{"compound": "Y₅Zn₂Bi", "space_group": "I4/mcm, no. 140", "method": "DFT (r2SCAN)", "plasma frequency [eV]": 1.75, "root-mean-square Fermi velocity [×10⁵ m/s]": 2.24, "interconnect figure of merit ρλ [×10⁻¹⁶ Ω m²]": 39.9, "min. plasma freq. [eV]": 1.67, "maximum plasma frequency [eV]": 1.89, "ρ × λ (best axis) [×10⁻¹⁶ Ω m²]": 35.9}
{"compound": "LiCeOSe", "space_group": "P4/nmm, no. 129", "method": "DFT (r2SCAN)", "abs(C_Q) for O [MHz]": 0.314, "highest ν_NQR(O) [MHz]": 0.085, "electric field gradient (EFG) V_zz at selenium nuclei [×10²¹ V/m²]": -0.98, "asymmetry parameter of the electric field gradient at Se": 0.89}
{"compound": "Cu₂ZnTeO₆", "space_group": "C2/c, no. 15", "method": "DFT (r2SCAN)", "hole effective mass at 5° from the normal to the bc plane [mₑ]": 3.2, "hole effective mass at 5° from the c axis [mₑ]": 6.0, "m_h* along b [mₑ]": 13}
{"compound": "V₃Te₂Se₄", "space_group": "P3m1, no. 156", "method": "r2SCAN+rVV10", "minimum vanadium–selenium bond distance d_min [angstrom]": 2.52, "minimum vanadium–tellurium bond distance d_min [angstrom]": 2.67}
{"compound": "KCrSnSe₄", "space_group": "Pm, no. 6", "method": "r2SCAN with spin–orbit coupling", "magnetocrystalline anisotropy K [MJ/m³]": 0.053, "anisotropy energy E_ani [meV per magnetic atom]": 0.064}
{"compound": "HgGaAlSe₄", "space_group": "I-4, no. 82", "method": "r2SCAN+rVV10", "atomic volume [A^3/atom]": 25.6}
{"compound": "Ni₅Pt₂GaSi₂", "space_group": "P4/mbm, no. 127", "method": "DFT (r2SCAN)", "Im ε_inter at ħω = 0.5 eV": 44, "Im ε_inter at ħω = 0.75 eV": 61, "Im ε_inter at ħω = 1 eV": 64, "Im ε_inter at ħω = 1.25 eV": 48, "Im ε_inter at ħω = 1.5 eV": 34, "Im ε_inter at ħω = 2 eV": 22}
{"compound": "AgScSnS₄", "space_group": "Imma, no. 74", "method": "DFT (r2SCAN)", "electron effective mass [mₑ]": 0.24}